DFT results

| Formula | Symmetry | Case | Functional | Result |
|---|---|---|---|---|
| hexagonal Ga6As4O15 | No. 186 | - | r2SCAN meta-GGA | total magnetic moment per atom 0.00 μB/atom |
| trigonal Li3IrPt4 intermetallic | No. 156 | - | r²SCAN+rVV10 | bulk modulus K 161 GPa |
| monoclinic Ti10O19 (titanium oxide) | No. 12 | - | r2SCAN meta-GGA | weighted surface energy γ̄ (Wulff shape) 0.76 J/m²; surface area fraction of the dominant form on the equilibrium crystal shape 36 %; equilibrium crystal shape (ECS) flatness 1.12; elongation of the equilibrium crystal shape 1.09; equilibrium crystal shape (ECS) sphericity Ψ 0.85; formation energy ΔE_f for a 5 nm crystallite -3.214 eV/atom |
| (10-10) hexagonal Mg2Be3(PO4)3(OH)·6H2O surface | No. 173 | - | r2SCAN meta-GGA | ionisation energy 5.90 eV |
| IrSiSe | P21/c | - | a search for surface states (r²SCAN) | theoretical combined extension of occupied and unoccupied surface states into the gap 0.33 eV; theoretical energy by which filled surface states extend into the bandgap 0.00 eV; theoretical extension of empty surface states into the gap from the conduction band edge 0.33 eV |
| Tb2ZnS4 | Pnma | (001) surface | r2SCAN meta-GGA | E_surf 0.72 J/m² |
| trigonal PdCu2Be3 intermetallic | No. 164 | (10-10) surface plane | r2SCAN meta-GGA | E_surf 1.95 J/m² |
| monoclinic CuHgBe2GaTe5 | No. 4 | - | r²SCAN+rVV10 | cell volume per atom 26.3 Å³/atom |